LiAlB14 (Imma): theory against experiment

Band gap: experiment: 1.82 eV (orthorhombic, single crystal, 300 K, indirect, optical absorption) | calculated: r2SCAN 1.44 eV; HSE06 1.91 eV
Density: experiment: 2.46 g/cm³ (orthorhombic, 300 K) | calculated: r2SCAN 2.51 g/cm³